{"compound": "silver solute at the Σ9 (221)[1-10] coincidence-site-lattice symmetric tilt boundary in bcc molybdenum", "system": "1 solute atom per 0.89 nm²", "method": "PBEsol", "remark": "the same calculation in r2SCAN missed its lab check", "E_seg at the most favorable segregation site, relative to a substitutional site in bulk Mo (negative if bound) [eV]": -1.06}